Calculated properties

Task: estimate the optB86b-vdW on r²SCAN geometries result for vacancy-mediated vanadium diffusion in CuAl2 (space group I4/mcm, #140) (on Al's site, paired with a vacancy of Al).
Answer: magnetic moment of V (at the transition state) 1.90 μB

Task: estimate the r2SCAN result for vacancy-mediated vanadium diffusion in Ti5Si3 (space group P6_3/mcm, #193) (on Ti's site, paired with a vacancy of Ti).
Answer: magnetic moment of V (in the lowest state) 0 μB, relaxation volume (in the lowest state) -10.1 Å³, shortest V-Ti distance (in the lowest state) 2.52 Å and shortest V-Si distance (in the lowest state) 2.56 Å